Calculated properties

When the (211) Ta$_{6}$ReAu surface (space group No. 200) is calculated with r2SCAN+rVV10, the surface energy γ is 3.3 J m⁻².
We ran DFT (r2SCAN) on the (010) Ba$_{8}$Sr$_{7}$Bi$_{8}$ZnIn$_{8}$O$_{48}$ surface (space group No. 1) (remark: may be polar) and found that its surface energy γ is 1.0 J m⁻².
We ran DFT (r2SCAN) on Fe5RhGa6 (space group Cmmm) and found that its K$_{0}$ is 146 GPa.
When CsTe$_{4}$ (space group No. 14) is calculated with r2SCAN+rVV10, the ΔH$_{f}$ is -0.5 eV per atom.